Simulation summary

Task: estimate the DFT-r2SCAN result for Ca2La2Co (space group P4/mmm).
Answer: states at the Fermi level per eV per atom of its element (Ca 3d) 0.49, states at the Fermi level per eV per atom of its element (La 5d) 1.01, states at the Fermi level per eV per atom of its element (La 4f) 0.095 and states at the Fermi level per eV per atom of its element (Co 3d) 0.35

Task: estimate the DFT-r2SCAN result for Ni10GaB3 (space group Fm-3m).
Answer: states at the Fermi level per eV per atom of its element (Ni 3d) 0.62, states at the Fermi level per eV per atom of its element (Ga 4s) 0.035, states at the Fermi level per eV per atom of its element (Ga 4p) 0.23 and states at the Fermi level per eV per atom of its element (B 2p) 0.13